compound, symmetry, functional, shear modulus [GPa], Young's modulus [GPa]
PaCo₂Si₂, "I4/mmm, no. 139", r²SCAN, 105, 262
ThCo₃Si₂, "P6/mmm, no. 191", r²SCAN, 82, 212
Ba₂ScInSnO₃, "P4/nmm, no. 129", r²SCAN, 35, 89
BaPd₃O₇, "R3̄, no. 148", r2SCAN+rVV10, 33, 87